Calculated properties

When BaBeBr4 (Pnna) is calculated with r2SCAN + SOC, the spin-orbit-induced spin splitting in the valence band is 0.00 meV, the spin-splitting coefficient α_VB is 0.00 eV Å, the spin splitting of the conduction band is 0.00 meV and the spin-splitting coefficient α_CB is 0.00 eV Å.
When RaSi4O9 (P-6c2) is calculated with r2SCAN + SOC, the spin-orbit-induced spin splitting in the valence band is 3 meV and the spin splitting of the conduction band is 0.00 meV.
When TlLu(SeO4)2 (P-3m1) is calculated with r2SCAN + SOC, the spin-orbit-induced spin splitting in the valence band is 0.00 meV, the spin-splitting coefficient α_VB is 0.00 eV Å, the spin splitting of the conduction band is 0.00 meV and the spin-splitting coefficient α_CB is 0.00 eV Å.
When Na3AsSe3 (P2_13) is calculated with r2SCAN + SOC, the spin-orbit-induced spin splitting in the valence band is 61 meV and the spin splitting of the conduction band is 13 meV.